Computed values

Task: estimate the PBEsol ΔSCF on r2SCAN+rVV10 geometries result for a surface W atom (bonded to 10 W, and to 2 C and Ru of the adsorbate; 0.1 Å below the adsorbate-free surface's top heavy atom) beside reacted tricarbonyl(1,3-cyclohexadiene)ruthenium (split into C8H8O2Ru (on W) and CO (on W)) on pristine W(110) (adsorbed at an areal density of 0.88/nm²) (remark: its lab check passed, but had no case like this; other products may be lower).
Answer: core-level W 4f7/2 binding energy (from the Fermi level, calibrated to one measured line) 31.18 eV and core-level W 4f7/2 binding-energy shift (relative to the substrate's own line) -0.22 eV